First-principles data

At the r2SCAN level, ScRh2Si (Cmcm) shows a bulk modulus K of 179 GPa.
At the r2SCAN+rVV10 level, HgC₃N₂H₆Cl₂ (Fddd) shows a bulk modulus K of 17 GPa.
At the r2SCAN+rVV10 level, Ag₄Se₅Te (P1̄) shows a bulk modulus K of 33 GPa.
At the r2SCAN+rVV10 level, RuSc₅ (C2/m) shows a bulk modulus K of 69 GPa.
According to r2SCAN+rVV10, Ni₃Se₈ (R3̄) has a bulk modulus K of 67 GPa.
According to r2SCAN, Au₄Ca₅ (P2₁/c) has a bulk modulus K of 45 GPa.
At the r2SCAN+rVV10 level, Ga7AlAs8 (F-43m) shows a bulk modulus K of 75 GPa.
At the r2SCAN+rVV10 level, La₃PtSn (Pnma) shows a bulk modulus K of 52 GPa.
According to r2SCAN, Er₂O₇Si₂ (C2/m) has a bulk modulus K of 157 GPa.
According to r2SCAN+rVV10, CdCsSe₃Y (Cmcm) has a bulk modulus K of 27 GPa.
According to r2SCAN, ErN₂Zr (R3̄m) has a bulk modulus K of 225 GPa.
According to r2SCAN, Hf₄N₅Ti (R3̄m) has a bulk modulus K of 278 GPa.